First-principles data

With r2SCAN+U, we obtain for Mn2SiO4 (Pnma) a 3d-projected electron count per Mn site in the occupied bands of 5.2, a mean energy of the filled manganese 3d states measured from the valence band edge of -2.44 eV, a 3p-projected electron count per Si site in the occupied bands of 0.9, a mean energy of the filled silicon 3p states measured from the valence band edge of -5.70 eV, a 2p-projected electron count per O site in the occupied bands of 5.2 and a mean energy of the filled oxygen 2p states measured from the valence band edge of -4.22 eV.

Calculations on BaIn3Ru (Pm-3m, cubic) with DFT (r2SCAN) yield a 5p-projected electron count per In site in the occupied bands of 2.1 and a centroid of the occupied In 5p PDOS (E_F = 0) of -2.58 eV.

Calculations on Sr2InTeO6 (P21/c) with DFT (r2SCAN) yield a 5s-projected electron count per In site in the occupied bands of 0.6, a centroid of the occupied In 5s PDOS (E_F = 0) of -7.07 eV, a 5p-projected electron count per In site in the occupied bands of 0.7, a centroid of the occupied In 5p PDOS (E_F = 0) of -6.04 eV, a 5s-projected electron count per Te site in the occupied bands of 1.1 and a centroid of the occupied Te 5s PDOS (E_F = 0) of -10.26 eV.

Calculations on La8Ga2Bi (C2/m) with DFT (r2SCAN) yield a 4p-projected electron count per Ga site in the occupied bands of 2.0, a centroid of the occupied Ga 4p PDOS (E_F = 0) of -1.38 eV, a 6s-projected electron count per Bi site in the occupied bands of 1.6, a centroid of the occupied Bi 6s PDOS (E_F = 0) of -11.00 eV, a 6p-projected electron count per Bi site in the occupied bands of 3.5 and a centroid of the occupied Bi 6p PDOS (E_F = 0) of -2.72 eV.

Calculations on CuGd2O4 (Cmce, orthorhombic) with DFT (r2SCAN) yield a 2p-projected electron count per O site in the occupied bands of 4.9 and a mean energy of the filled oxygen 2p states measured from the valence band edge of -2.50 eV.

Calculations on CaP2U (R-3m, rhombohedral) with DFT (r2SCAN) yield a 6d-projected electron count per U site in the occupied bands of 2.6, a 5f-projected electron count per U site in the occupied bands of 2.8, a centroid of the occupied U 5f PDOS (E_F = 0) of -1.06 eV, a 3p-projected electron count per P site in the occupied bands of 4.0 and a centroid of the occupied P 3p PDOS (E_F = 0) of -2.44 eV.

With DFT (r2SCAN), we obtain for AuSb (Fm-3m, cubic) a 5d-projected electron count per Au site in the occupied bands of 9.6, a centroid of the occupied Au 5d PDOS (E_F = 0) of -4.88 eV, a 5s-projected electron count per Sb site in the occupied bands of 1.9, a centroid of the occupied Sb 5s PDOS (E_F = 0) of -9.31 eV, a 5p-projected electron count per Sb site in the occupied bands of 3.4 and a centroid of the occupied Sb 5p PDOS (E_F = 0) of -3.48 eV.

Calculations on Au3GeIn (P21/m, monoclinic) with DFT (r2SCAN) yield a 5d-projected electron count per Au site in the occupied bands of 9.6, a centroid of the occupied Au 5d PDOS (E_F = 0) of -4.84 eV, a 5s-projected electron count per In site in the occupied bands of 1.5, a centroid of the occupied In 5s PDOS (E_F = 0) of -5.25 eV, a 5p-projected electron count per In site in the occupied bands of 2.0 and a centroid of the occupied In 5p PDOS (E_F = 0) of -3.80 eV.

With DFT (r2SCAN), we obtain for Pt9Sc2Ti (P4/mmm, tetragonal) a 3d-projected electron count per Sc site in the occupied bands of 1.8, a centroid of the occupied Sc 3d PDOS (E_F = 0) of -3.17 eV, a 3d-projected electron count per Ti site in the occupied bands of 2.7, a centroid of the occupied Ti 3d PDOS (E_F = 0) of -3.02 eV, a 5d-projected electron count per Pt site in the occupied bands of 8.9 and a centroid of the occupied Pt 5d PDOS (E_F = 0) of -3.54 eV.

With r2SCAN+rVV10, we obtain for C14H12ClNO (Pc, monoclinic) a 2p-projected electron count per C site in the occupied bands of 2.8, a mean energy of the filled carbon 2p states measured from the valence band edge of -4.97 eV, a 1s-projected electron count per H site in the occupied bands of 0.7, a mean energy of the filled hydrogen 1s states measured from the valence band edge of -5.85 eV, a 2p-projected electron count per O site in the occupied bands of 4.6 and a mean energy of the filled oxygen 2p states measured from the valence band edge of -4.96 eV.

Calculations on CrF6K2Mg (I4/mmm, tetragonal) with r2SCAN+U yield a 3p-projected electron count per K site in the occupied bands of 6.0, a mean energy of the filled potassium 3p states measured from the valence band edge of -14.19 eV, a 3d-projected electron count per Cr site in the occupied bands of 4.3, a mean energy of the filled chromium 3d states measured from the valence band edge of -1.84 eV, a 2p-projected electron count per F site in the occupied bands of 5.8 and a mean energy of the filled fluorine 2p states measured from the valence band edge of -5.99 eV.

With r2SCAN+rVV10, we obtain for Ba2Bi4PtRh (Amm2, orthorhombic) a 6s-projected electron count per Bi site in the occupied bands of 1.8, a centroid of the occupied Bi 6s PDOS (E_F = 0) of -11.14 eV, a 6p-projected electron count per Bi site in the occupied bands of 3.6 and a centroid of the occupied Bi 6p PDOS (E_F = 0) of -2.87 eV.